DFT results

According to r²SCAN, Y3SnS2 (Immm) has a volume of 24.3 Å^3/atom. According to r²SCAN, GaNb4Se4S4 (F-43m, #216) has a volume of 20.3 Å^3/atom. At the r²SCAN level, Ca2Zn2Ga (C2/c) shows a volume of 22.2 Å^3/atom. At the r2SCAN+U level, CaCuIrO5 (P-1, #2) shows a volume of 11.8 Å^3/atom. At the r²SCAN level, Ag4Zn5Al2 (P2/m, #10) shows a volume of 15.9 Å^3/atom. According to r2SCAN+rVV10, RbTl2HCl4 (Fmm2, #42) has a volume of 31.9 Å^3/atom. According to r2SCAN+rVV10, Rb3LaY2Te6 (C2/m, #12) has a volume of 38.0 Å^3/atom. At the r2SCAN+rVV10 level, La2YAs2 (P4/mbm) shows a volume of 27.1 Å^3/atom. According to r²SCAN, RuIr5 (P4/mmm, #123) has a volume of 14.1 Å^3/atom. According to r²SCAN, La3TeO7 (Cmcm, #63) has a volume of 15.7 Å^3/atom. At the r²SCAN level, BaPb2TeO6 (P21/c, #14) shows a volume of 16.8 Å^3/atom. At the r²SCAN level, Na4Zn2GeSi (Amm2, #38) shows a volume of 22.8 Å^3/atom. According to r2SCAN+rVV10, Ba2Sn2Sb3 (C2/m, #12) has a volume of 35.6 Å^3/atom. At the r2SCAN+U level, Li3CrCl6 (R-3) shows a volume of 20.3 Å^3/atom. According to r2SCAN+rVV10, Cs2CuCdCl6 (I4/mmm, #139) has a volume of 26.8 Å^3/atom. At the r²SCAN level, Ag2Au8Sn (C2/m) shows a volume of 18.0 Å^3/atom.